Calculated properties

crystal  case  functional  remark  result
gallium zinc oxide (amorphous, 1 Ga per 1 Zn)  O atom (bonded to 2 Ga and 1 Zn; 3.11 Å from the defect) at interstitial H (charge -1; as H on metal; nearest metals Ga at 1.6 Å, Zn at 2.4 Å, Ga at 3.0 Å, Ga at 3.2 Å and Zn at 3.3 Å)  DFT (r2SCAN)  such values missed their lab check; a learned potential made the glass; usually not the lowest form at this charge  electric quadrupole coupling constant C_Q of the O-17 nucleus 5.68 MHz; quadrupole asymmetry parameter η 0.45
the aqueous cleavage of the Si-O bond of Si(OSiH3)2F-OSiH3 (a cluster model of SiO2) by HCl  3 further explicit waters, etchant at 1 mol/L, its parts already together, associative path  ωB97M-V/SMD//B3LYP-D4  this method missed its lab check  gas-phase electronic contribution to the activation free energy at 25 °C -24.1 kJ mol⁻¹; continuum solvation contribution to the Gibbs energy of activation at 25 °C 59.6 kJ mol⁻¹; ZPE contribution to ΔG‡ at 25 °C 2.1 kJ mol⁻¹; thermal enthalpy correction to ΔG‡ (excluding ZPE) at 25 °C 5.6 kJ mol⁻¹; entropic component of the activation free energy (−TΔS, 25 °C) 44.8 kJ mol⁻¹